Calculated properties

formula	case	functional	remark	ΔG° at 25 °C [kJ mol⁻¹]
aqueous conversion of [Ba(C6H4O2)(H2O)6] (dodecahedral, singlet, ligand bound by 2 phenolic O) to [Ba(C6H4O2)(H2O)5] (pentagonal bipyramidal, singlet, ligand bound by 2 phenolic O)	balanced by liquid water; ligand, in any protonation state: catecholate	ωB97M-V/SMD//B3LYP-D4 with 12 explicit outer waters and a learned potential's vibrations	not checked against measurements; unsure by about 10 kJ/mol	17.0
aqueous conversion of [Ni(H2PO4)3(H2O)3]⁻ (octahedral, triplet, ligand bound by 3 phosphoryl O, protonated at phosphoryl O ×6) to [Ni(H2PO4)3(H2O)2]⁻ (octahedral, triplet, ligand bound by 4 phosphoryl O, protonated at phosphoryl O ×6)	balanced by liquid water; ligand, in any protonation state: phosphate	PBE0-D3(BJ)/SMD//B3LYP-D4 with no outer waters	not checked against measurements	12.0